Simulation summary

crystal & space group & lab value & theory & density [g/cm³] & energy above competing phases [meV/atom] & cohesive energy [eV/atom] & states at Fermi level [per eV per atom] \\
\hline
La2CuO4 & P6/mmm & La2CuO4 (Cmce): density 7.03 g/cm³ (single crystal, annealed in N2) & r²SCAN & 5.94 & 308 & 5.87 & 0.22 \\